DFT results

RuCp2 adsorbed on bare monoclinic HfO2(001), molecular adsorbate, areal density 0.95 nm⁻²
functional: r²SCAN+rVV10
remark: the surface is metastable, as it has a lower form; a bond of the surface opens
shortest adsorbate–surface C–Hf distance: 2.59 Å
largest change in C–C bond distance upon adsorption: 0.042 Å
largest adsorption-induced change in Ru-C bond length: -0.026 Å